monoclinic HfO2, F dopant on an O site, charge -1, on the O site with 3 Hf at 2.04 to 2.14 Å, atom: Hf with 6 O at 2.07 to 2.28 Å and 1 F at 2.24 Å, 2.2 Å from the defect by HSE06 ΔSCF on r2SCAN geometries (remark: such values missed their lab check, which had only other elements; the frozen core may make Hf's shifts 10 to 20% too large) → Hf 4f XPS chemical shift relative to the defect-free host -2.15 eV